Simulation summary

| Compound | Space group | measured | Functional | ΔH<sub>f</sub> [eV atom⁻¹] |
|---|---|---|---|---|
| Ba<sub>2</sub>Na<sub>10</sub>O<sub>7</sub> | P-3m1 | - | r²SCAN | -1.65 |
| Cs2LiRhI6 | P-3m1 | - | r2SCAN+rVV10 | -1.14 |
| RbOH | Pnma | RbOH (P21/m): formation enthalpy -101.99 kcal/mol | r²SCAN | -1.39 |
| PtLi<sub>2</sub>F<sub>6</sub> | P312 | - | r²SCAN | -2.33 |
| IrNaS<sub>2</sub> | R-3m | - | r2SCAN+rVV10 | -0.84 |
| Pb<sub>2</sub>Y<sub>2</sub>Cs | I4/mmm | - | PBE | -0.16 |
| Y2Hf2O5Se2 | I4/mmm | - | r²SCAN | -3.32 |
| AlLuO<sub>3</sub> | R3c | - | r2SCAN+rVV10 | -3.64 |